With harmonic transition-state theory on RPBE//rev-vdW-DF2, we obtain for the reaction Mo(CH2CHCH2)Cp(CO)2* → Mo(cyclo[CCHCHCHCH])(CH2CHCH2)(CO)2* + H* on Mo(111) a log10 of the forward rate coefficient in s⁻¹ at 200 °C of 7.2, a log10 of the forward rate coefficient in s⁻¹ at 300 °C of 8.3, a log10 of the forward rate coefficient in s⁻¹ at 400 °C of 9.0 and a log10 kb (s⁻¹ per site, unit coverages) at 300 °C of 4.5.

Calculations on H abstraction from (CH₃)₃CNH₂* forming CH₃C(CH₂)(CH₃)NH₂* and H* on Rh(111) functionalized with 1.9 acac per nm² (1.57 nm² cell, acac: acetylacetonate) with harmonic transition-state theory on r²SCAN+rVV10//rev-vdW-DF2 (remark: the same calculation in rev-vdW-DF2 missed its lab check on clean surfaces' barriers; the slab's lower magnetic state isn't used; may be too fast, as any rise to the separated fragments isn't counted) yield a log10 of the forward rate coefficient in s⁻¹ at 200 °C of 7.3, a log10 of the forward rate coefficient in s⁻¹ at 300 °C of 8.2 and a log10 of the forward rate coefficient in s⁻¹ at 400 °C of 8.9.

Calculations on the elementary step SiIN(C(CH₃)(NCH(CH₃)₂))(CH(CH₃)₂)(ads) → SiN(C(CH₃)(NCH(CH₃)₂))(CH(CH₃)₂)(ads) + I(ads) on NiSi(010) with Ni/Si termination, indexed with axes b < a < c with harmonic transition-state theory on rev-vdW-DF2 (remark: this method missed its lab check on barriers) yield a log10 of the forward rate coefficient in s⁻¹ at 200 °C of 11.7, a log10 of the forward rate coefficient in s⁻¹ at 300 °C of 11.9 and a log10 of the forward rate coefficient in s⁻¹ at 400 °C of 12.1.

Calculations on the formation of NH2NH* and HI* from N2H4* and I* on the (001) facet of β-Mo2N terminated by both molybdenum and nitrogen with harmonic transition-state theory on rev-vdW-DF2 (remark: this method missed its lab check on barriers) yield a 200 °C forward rate constant per site at unit coverages, log10(k/s⁻¹) of -6.9, a 300 °C forward rate constant per site at unit coverages, log10(k/s⁻¹) of -3.4, a 400 °C forward rate constant per site at unit coverages, log10(k/s⁻¹) of -0.9 and a log10 kb (s⁻¹ per site, unit coverages) at 300 °C of 9.7.

With harmonic transition-state theory on r²SCAN+rVV10//rev-vdW-DF2, we obtain for the step HCOOH* → COOH* + H* on hfac-precovered Ir(211) (1.6 hfac/nm²) (1.82 nm² cell, hfac: hexafluoroacetylacetonate) (remark: the same calculation in rev-vdW-DF2 missed its lab check on clean surfaces' barriers; the barrier may be too high, as the path starts above the reactants' lowest state; the path may rise further; only an estimate, as no saddle converged) a log10 of the forward rate coefficient in s⁻¹ at 200 °C of 6.8, a log10 of the forward rate coefficient in s⁻¹ at 300 °C of 7.7, a log10 of the forward rate coefficient in s⁻¹ at 400 °C of 8.4 and a log10 kb (s⁻¹ per site, unit coverages) at 300 °C of -0.6.

With harmonic transition-state theory on r²SCAN+rVV10//rev-vdW-DF2, we obtain for the reaction Al(CH3CH(CH2)CH3)3* → Al(CH3CH(CH2)CH3)2* + CH3CH(CH2)CH3* on Al/Cu-terminated θ-CuAl2(101) (remark: the same calculation in rev-vdW-DF2 missed its lab check on barriers) a log10 of the forward rate coefficient in s⁻¹ at 200 °C of 11.9, a log10 of the forward rate coefficient in s⁻¹ at 300 °C of 11.9, a log10 of the forward rate coefficient in s⁻¹ at 400 °C of 11.9, a log10 kb (s⁻¹ per site, unit coverages) at 300 °C of 4.4 and a log₁₀ of the surface reaction probability per collision from the gas phase at 300 °C of 0.0.

Calculations on NH₃* → NH₂* + H* on Ru(101̄5) with 2.2 trimethylenemethane units per nm² preadsorbed (1.35 nm² cell, tmm: trimethylenemethane) with harmonic transition-state theory on RPBE//rev-vdW-DF2 (remark: the layer rearranges into a lower form than its reference; the layer has a lower arrangement that the search missed; counts from the reactant's rearranged layer; the top may be too high, as its layer is in a higher form than the reactant's; the search may have missed a lower arrangement of the layer) yield a log10 of the forward rate coefficient in s⁻¹ at 200 °C of 7.7, a log10 of the forward rate coefficient in s⁻¹ at 300 °C of 8.6 and a log10 of the forward rate coefficient in s⁻¹ at 400 °C of 9.3.

Calculations on adsorbed SiH₃CH₃ splitting into adsorbed CH₃ and adsorbed SiH₃ on the Si-terminated (110) facet of Mo₃Si, precovered with 3.0 CO nm⁻² (slab area 1.35 × 10⁻¹⁴ cm² per cell) with harmonic transition-state theory on optB88-vdW//rev-vdW-DF2 (remark: the same calculation in rev-vdW-DF2 missed its lab check on clean surfaces' barriers) yield a log10 of the forward rate coefficient in s⁻¹ at 200 °C of 2.7, a log10 of the forward rate coefficient in s⁻¹ at 300 °C of 4.4, a log10 of the forward rate coefficient in s⁻¹ at 400 °C of 5.6, a log10 kb (s⁻¹ per site, unit coverages) at 300 °C of 5.2 and a log10 of the probability of reaction per impinging gas molecule at 300 °C, provided the layer does not block it of -1.6.

Calculations on the reaction W(C2H4)Cl5* → WCl5* + C2H4* on W(110) with harmonic transition-state theory on r²SCAN+rVV10//rev-vdW-DF2 (remark: the same calculation in rev-vdW-DF2 missed its lab check on barriers; the path may rise further; only an estimate, as no saddle converged) yield a log10 of the forward rate coefficient in s⁻¹ at 200 °C of 12.1, a log10 of the forward rate coefficient in s⁻¹ at 300 °C of 12.1, a log10 of the forward rate coefficient in s⁻¹ at 400 °C of 12.1 and a log10 kb (s⁻¹ per site, unit coverages) at 300 °C of -21.5.

Calculations on SiBrI₂(ads) → SiBrI(ads) + I(ads) on Si-terminated Mo₅Si₃(110) with harmonic transition-state theory on r²SCAN+rVV10//rev-vdW-DF2 (remark: the same calculation in rev-vdW-DF2 missed its lab check on barriers; the saddle is mainly another motion than the bond's breaking; further bonds break past the saddle) yield a log10 of the forward rate coefficient in s⁻¹ at 200 °C of 11.1, a log10 of the forward rate coefficient in s⁻¹ at 300 °C of 11.4, a log10 of the forward rate coefficient in s⁻¹ at 400 °C of 11.6 and a log10 kb (s⁻¹ per site, unit coverages) at 300 °C of 1.1.

Calculations on the reaction Cu(CF3C(O)CC(CF3)O)(vtms)* → Cu(vtms)* + CF3C(O)CC(CF3)O* on Al/Cu-terminated η2-CuAl(001) (axes b < c < a) (vtms: vinyltrimethylsilane, SiC5H12) with harmonic transition-state theory on rev-vdW-DF2 (remark: this method missed its lab check on barriers) yield a log10 of the forward rate coefficient in s⁻¹ at 200 °C of 11.7, a log10 of the forward rate coefficient in s⁻¹ at 300 °C of 11.9, a log10 of the forward rate coefficient in s⁻¹ at 400 °C of 12.0 and a log10 kb (s⁻¹ per site, unit coverages) at 300 °C of 5.2.

With harmonic transition-state theory on r²SCAN+rVV10//rev-vdW-DF2, we obtain for the reaction SiH3Cl* → SiH3* + Cl* on Si-terminated TaSi2(10-12) precovered with 11.8 Si per nm² (1.53 nm² cell) (remark: the same calculation in rev-vdW-DF2 missed its lab check on clean surfaces' barriers) a log10 of the forward rate coefficient in s⁻¹ at 200 °C of 7.2, a log10 of the forward rate coefficient in s⁻¹ at 300 °C of 8.0, a log10 of the forward rate coefficient in s⁻¹ at 400 °C of 8.5, a log10 kb (s⁻¹ per site, unit coverages) at 300 °C of -3.6 and a log₁₀ of the surface reaction probability per collision from the gas phase at 300 °C of -3.9.

Calculations on the cleavage of SiH₂Cl₂* into SiHCl₂* and H* on the (100) face of Co/Si-terminated CoSi predosed with 2.6 acac per square nanometre (1.56 nm² cell, acac: acetylacetonate) with harmonic transition-state theory on r²SCAN+rVV10//rev-vdW-DF2 (remark: the same calculation in rev-vdW-DF2 missed its lab check on clean surfaces' barriers; it may split as it lands; the slab's lower magnetic state isn't used) yield a log10 of the forward rate coefficient in s⁻¹ at 200 °C of 12.3, a log10 of the forward rate coefficient in s⁻¹ at 300 °C of 12.2 and a log10 of the forward rate coefficient in s⁻¹ at 400 °C of 12.1.

With harmonic transition-state theory on optB88-vdW//rev-vdW-DF2, we obtain for the reaction NiCp(NO)* → Ni(NO)* + (Cp)* on Ni-terminated δ-Ni2Si(100) (axes b < a < c) precovered with 7.6 H per nm² (slab area 1.05 × 10⁻¹⁴ cm² per cell) (remark: the same calculation in rev-vdW-DF2 missed its lab check on clean surfaces' barriers; the layer rearranges into a higher form than its reference, and a lower one may exist; the barrier may be too high, as the path starts above the reactants' lowest state; may be too fast, as any rise to the separated fragments isn't counted) a log10 of the forward rate coefficient in s⁻¹ at 200 °C of -3.6, a log10 of the forward rate coefficient in s⁻¹ at 300 °C of -0.7 and a log10 of the forward rate coefficient in s⁻¹ at 400 °C of 1.3.

Calculations on the reaction cyclo[CH2CHCHCHCHCH]* → C6H6* + H* on Pt(111) with harmonic transition-state theory on optB88-vdW//rev-vdW-DF2 (remark: the same calculation in rev-vdW-DF2 missed its lab check on barriers) yield a log10 of the forward rate coefficient in s⁻¹ at 200 °C of 6.1, a log10 of the forward rate coefficient in s⁻¹ at 300 °C of 7.4, a log10 of the forward rate coefficient in s⁻¹ at 400 °C of 8.4 and a log10 kb (s⁻¹ per site, unit coverages) at 300 °C of 3.7.

With harmonic transition-state theory on optB88-vdW//rev-vdW-DF2, we obtain for the reaction AlH(CH3)2* → AlH(CH3)* + CH3* on Al-terminated RuAl(100) precovered with 2.5 (EtCp) per nm² (slab area 1.61 × 10⁻¹⁴ cm² per cell) (remark: the same calculation in rev-vdW-DF2 missed its lab check on clean surfaces' barriers; the layer rearranges into a higher form than its reference, and a lower one may exist; the barrier may be too high, as the path starts above the reactants' lowest state; the search may have missed a lower arrangement of the layer; the barrier may be too low, as DFT didn't follow the whole path) a log10 of the forward rate coefficient in s⁻¹ at 200 °C of -2.5, a log10 of the forward rate coefficient in s⁻¹ at 300 °C of 0.2, a log10 of the forward rate coefficient in s⁻¹ at 400 °C of 2.2 and a log10 kb (s⁻¹ per site, unit coverages) at 300 °C of 2.3.